Computed values

compound  space group  system  functional  intragranular κ_lat along the a axis (grain size 100 nm) [W m⁻¹ K⁻¹]  b-axis lattice thermal conductivity of a single 100 nm grain [W m⁻¹ K⁻¹]  lattice thermal conductivity along the c axis within a single 100 nm grain [W m⁻¹ K⁻¹]
WNiMg2O6  R3  600 K  r2SCAN+U  2.7  2.7  2.5
MgBiO2F  P4mm  600 K  r2SCAN+rVV10  3.3  3.3  1.0
BaCaAlF7  P2/c  at 300 K  r²SCAN  1.4  1.3  1.2
LaKSiSe4  P21  300 K  r2SCAN+rVV10  0.62  0.66  0.37
calcite-type FeBO3  -  300 K  r2SCAN+U  12  12  10
Ir2ZrBa3O9  P63/mmc  600 K  r²SCAN  2.0  2.0  2.2
warwickite MgScO4B  -  600 K  r²SCAN  2.7  3.8  2.8
ScAuS2  R-3m  600 K  r²SCAN  2.5  2.5  3.3
AgY3GeS7  P63  600 K  r²SCAN  0.64  0.64  0.98
RhBa2O3F  P4/nmm  300 K  r²SCAN  3.1  3.1  0.88
W2AgYO8  C2/m  600 K  r²SCAN  0.89  0.89  0.99
CoVAs  Pnma  600 K  r²SCAN  5.2  5.7  5.8